Computed values

| formula | case | method | remark | result |
|---|---|---|---|---|
| (2×1) Ge(100) with one chlorine atom chemisorbed on each atom of the surface dimers | etch step (*Ge)2(*GeCl)GeCl + H2O(g) → (*Ge)2(*GeCl)Ge(OH) + HCl(g) (H2O replacing Cl), computational cell spanning 1.28 nm² in the surface plane | transition-state theory on HSE06-D3(BJ)//r2SCAN+rVV10 with a CCSD(T) cluster correction | r2SCAN+rVV10 missed its lab check on barriers; the products lie above the transition state | log base 10 of the number of barrier crossings per second per open site from the gas at 25 °C and 1 Torr -7.1; log base 10 of the number of barrier crossings per second per open site from the gas at 250 °C and 1 Torr -3.3; log base 10 of the number of barrier crossings per second per open site from the gas at 600 °C and 1 Torr -1.2; log10(k/s⁻¹) for barrier crossing from the adsorbed state at 25 °C -4.1; log10(k/s⁻¹) for barrier crossing from the adsorbed state at 250 °C 2.8; log10(k/s⁻¹) for barrier crossing from the adsorbed state at 600 °C 6.4 |
| (2×1) Si(100) with one chlorine atom chemisorbed on each atom of the surface dimers | etch step (*Si)2(*SiCl)SnCl + HCl(g) → (*Si)2SnCl2 + *SiHCl (HCl breaking the Sn-Si dimer bond; Sn in place of the reacting Si atom), computational cell spanning 1.18 nm² in the surface plane | transition-state theory on HSE06-D3(BJ)//r2SCAN+rVV10 with a ωB97M-V cluster correction | r2SCAN+rVV10 missed its lab check on barriers | log base 10 of the number of barrier crossings per second per open site from the gas at 25 °C and 1 Torr -26.4; log base 10 of the number of barrier crossings per second per open site from the gas at 250 °C and 1 Torr -13.9; log base 10 of the number of barrier crossings per second per open site from the gas at 600 °C and 1 Torr -7.1; log10(k/s⁻¹) for barrier crossing from the adsorbed state at 25 °C -19.8; log10(k/s⁻¹) for barrier crossing from the adsorbed state at 250 °C -6.4 |
| free sheet of graphene | etch step O3(g) → O (on 2 C) + O2 (near the surface, with no covalent bond to it) (O3 breaking its O-O bond), simulation cell with a 1.30 nm² cross-section parallel to the surface | transition-state theory on rev-vdW-DF2//r2SCAN+rVV10 | not checked against measurements; its electronic state is in doubt | log10 of the rate in s⁻¹ at which a free site reacts over the barrier with the gas at 1 Torr, 25 °C -6.0; log10 of the rate in s⁻¹ at which a free site reacts over the barrier with the gas at 1 Torr, 250 °C -2.6; log10 of the rate in s⁻¹ at which a free site reacts over the barrier with the gas at 1 Torr, 600 °C -0.6; log10(k/s⁻¹) from the adsorbed state at 25 °C -2.1; log10(k/s⁻¹) from the adsorbed state at 250 °C 3.7; log10(k/s⁻¹) from the adsorbed state at 600 °C 6.8 |
| low-cristobalite SiO₂(101) with 4.9 single silanol groups per square nanometre | reaction O-Ru(EtCp)* + H2O → O-Ru(OH)* + EtCpH (co-reactant's ligand exchange; following O-H* + Ru(EtCp)(dmpd) → O-Ru(EtCp)* + Hdmpd; the grafted Ru is bonded to one O and one OH of the surface; dmpd = 2,4-dimethylpentadienyl), cell cross-section 1.63 nm² parallel to the surface | transition-state theory on rev-vdW-DF2//r2SCAN+rVV10 | r2SCAN+rVV10 missed its lab check on barriers; a lower path may exist; a spin crossing wasn't calculated; the products lie above the transition state | decadic logarithm of the rate per available site in 1/s, from the gas phase over the barrier, at 1 Torr and 100 °C 1.7; decadic logarithm of the rate per available site in 1/s, from the gas phase over the barrier, at 1 Torr and 200 °C 1.5; decadic logarithm of the rate per available site in 1/s, from the gas phase over the barrier, at 1 Torr and 300 °C 1.4; decadic logarithm of the rate per available site in 1/s, from the gas phase over the barrier, at 1 Torr and 400 °C 1.3; log10(k/s⁻¹) from the adsorbed state at 100 °C 2.1; log10(k/s⁻¹) from the adsorbed state at 200 °C 4.2 |
| pristine α-MoO₃(010) | ligand transfer O* + BBr3 → O-BBr2* + Br*, which hands Br to a top Mo atom (originally bonded to 6 O), simulation cell with a 1.29 nm² cross-section parallel to the surface | transition-state theory on HSE06-D3(BJ)//r2SCAN+rVV10 | not checked against measurements; a higher saddle may lie on the way; the saddle covers only a later part of the step; the slab may be too thin | log10 of the rate in s⁻¹ at which a free site reacts over the barrier with the gas at 1 Torr, 150 °C -2.7; log10 of the rate in s⁻¹ at which a free site reacts over the barrier with the gas at 1 Torr, 250 °C -2.1; log10 of the rate in s⁻¹ at which a free site reacts over the barrier with the gas at 1 Torr, 350 °C -1.7 |
| fluorinated m-ZrO₂(-111), F areal density 18.0 × 10¹⁴ cm⁻² | ligand transfer F* + GeCl4 → Cl* + GeFCl3, which hands Cl to a top Zr atom (originally bonded to 5 F and 3 O), simulation cell with a 1.33 nm² cross-section parallel to the surface | transition-state theory on RPBE//r2SCAN+rVV10 | r2SCAN+rVV10 missed its lab check on barriers; a higher saddle may lie on the way; the products lie above the transition state; the starting site has a lower form; the surface is metastable, as it has a lower form | log10 of the rate in s⁻¹ at which a free site reacts over the barrier with the gas at 1 Torr, 150 °C -27.1; log10 of the rate in s⁻¹ at which a free site reacts over the barrier with the gas at 1 Torr, 250 °C -21.8; log10 of the rate in s⁻¹ at which a free site reacts over the barrier with the gas at 1 Torr, 350 °C -18.2 |
| GaN(0001), with OH on three in four of the top Ga atoms and H2O on the rest | reaction O-H* + MoO2Cl2 → O-MoO2Cl* + HCl (first ligand exchange), cell cross-section 1.05 nm² parallel to the surface | transition-state theory on HSE06-D3(BJ)//r2SCAN+rVV10 | r2SCAN+rVV10 missed its lab check on barriers; a higher saddle may lie on the way; a lower path may exist; other bonds change too; the polar slab has an unscreened field | decadic logarithm of the rate per available site in 1/s, from the gas phase over the barrier, at 1 Torr and 300 °C -3.1; decadic logarithm of the rate per available site in 1/s, from the gas phase over the barrier, at 1 Torr and 400 °C -2.7; log10(k/s⁻¹) from the adsorbed state at 100 °C -8.5; log10(k/s⁻¹) from the adsorbed state at 200 °C -3.9; log10(k/s⁻¹) from the adsorbed state at 300 °C -0.9; log10(k/s⁻¹) from the adsorbed state at 400 °C 1.2 |
| non-crystalline HfO₂ with 6.7 F atoms per square nanometre | ligand transfer F* + SiHCl(CH3)2 → Cl* + SiHF(CH3)2, which hands Cl to a top Hf atom (originally bonded to 5 F and 1 O), simulation cell with a 1.19 nm² cross-section parallel to the surface | transition-state theory on HSE06-D3(BJ)//r2SCAN+rVV10 | r2SCAN+rVV10 missed its lab check on barriers; a higher saddle may lie on the way; one patch of a glass that a learned potential made; the barrier may be largely the molecule's release from another site; the surface is metastable, as it has a lower form | log10 of the rate in s⁻¹ at which a free site reacts over the barrier with the gas at 1 Torr, 250 °C -0.8; log10 of the rate in s⁻¹ at which a free site reacts over the barrier with the gas at 1 Torr, 350 °C -0.6; log10(k/s⁻¹) from the adsorbed state at 150 °C -2.3; log10(k/s⁻¹) from the adsorbed state at 250 °C 0.4; log10(k/s⁻¹) from the adsorbed state at 350 °C 2.3 |
| 2×1-reconstructed clean Si(001) | reaction H2O(g) → OH* + H* (dissociative adsorption) at the two atoms of one dimer (bare Ge and bare Ge), cell cross-section 2.36 nm² parallel to the surface | transition-state theory on r2SCAN+rVV10 | this method missed its lab check on barriers | decadic logarithm of the rate per available site in 1/s, from the gas phase over the barrier, at 1 Torr and 400 °C 1.7; decadic logarithm of the rate per available site in 1/s, from the gas phase over the barrier, at 1 Torr and 600 °C 1.8; decadic logarithm of the rate per available site in 1/s, from the gas phase over the barrier, at 1 Torr and 800 °C 2.0; decadic logarithm of the rate per available site in 1/s, from the gas phase over the barrier, at 1 Torr and 1000 °C 2.1 |
| otherwise hydrogen-covered 4H-SiC(000-1) | reaction SiHCl3(g) → SiCl3* + H* (dissociative adsorption) at two neighbouring top atoms (bare C and bare C), cell cross-section 0.98 nm² parallel to the surface | transition-state theory on RPBE//r2SCAN+rVV10 | r2SCAN+rVV10 missed its lab check on barriers; a barrierless path may exist; a spin crossing wasn't calculated; its electronic state is in doubt | decadic logarithm of the rate per available site in 1/s, from the gas phase over the barrier, at 1 Torr and 1100 °C 1.5; decadic logarithm of the rate per available site in 1/s, from the gas phase over the barrier, at 1 Torr and 1350 °C 1.7; decadic logarithm of the rate per available site in 1/s, from the gas phase over the barrier, at 1 Torr and 1600 °C 1.9 |
| β-Si₃N₄(0001) slab capped with 6.0 NH₂/nm² and 6.0 NH/nm² | etch step (*N)2(*NH)Si(OH) + H2O(g) → (*N)2Si(OH)2···*NH2 (H2O adding across the Si-N back bond (to *NH), with a neighbouring group of the surface as the proton's relay), computational cell spanning 1.50 nm² in the surface plane | transition-state theory on HSE06-D3(BJ)//r2SCAN+rVV10 with a CCSD(T) cluster correction | r2SCAN+rVV10 missed its lab check on barriers | log base 10 of the number of barrier crossings per second per open site from the gas at 25 °C and 1 Torr -28.3; log base 10 of the number of barrier crossings per second per open site from the gas at 250 °C and 1 Torr -15.7; log base 10 of the number of barrier crossings per second per open site from the gas at 600 °C and 1 Torr -8.9; log10(k/s⁻¹) for barrier crossing from the adsorbed state at 25 °C -26.0; log10(k/s⁻¹) for barrier crossing from the adsorbed state at 250 °C -10.2; log10(k/s⁻¹) for barrier crossing from the adsorbed state at 600 °C -1.9 |
| clean Si(001)-(2×1) with one Sn atom in the nearest equivalent top-layer site not bonded to the reaction site | reaction PH3(g) → PH2* + H* (dissociative adsorption) at the two atoms of one dimer (bare Si and bare Si), cell cross-section 2.36 nm² parallel to the surface | transition-state theory on HSE06-D3(BJ)//r2SCAN+rVV10 | r2SCAN+rVV10 missed its lab check on barriers | decadic logarithm of the rate per available site in 1/s, from the gas phase over the barrier, at 1 Torr and 1000 °C 4.6 |